Compound, Space group, System, Theory, Electron affinity [eV]
In2TeSe, P-6m2, "(0001) surface, ending in Te over In, from the bulk band edges", HSE06, 4.58
Na14Mn2O9 (10-10) surface, "P-3, #147", "Na2O termination above Na2O and Na2O, from the bulk band edges", HSE06, 0.94